Computed values

tricarbonyl(2,3-dimethylbutadiene)ruthenium adsorbed on bare α-MoO3(010), coverage 0.77 per nm², intact; r2SCAN+rVV10 (remark: the gap nearly closes, so it's sensitive to the cell and method); minimum non-bonding separation of adsorbate Ru from surface O: 3.43 Å; largest Δd(Ru-C) on adsorption: 0.014 Å